{"formula": "Ta4NbC4", "sg": "I4/m", "xc": "PET-OMat-S (machine-learned potential)", "lowest q = 0 optical phonon frequency ν_opt (minus sign if imaginary) [1/cm]": 140.1}
{"formula": "Hf3Ti2TaN6", "sg": "C2/m", "xc": "PBEsol", "lowest q = 0 optical phonon frequency ν_opt (minus sign if imaginary) [1/cm]": 104.0}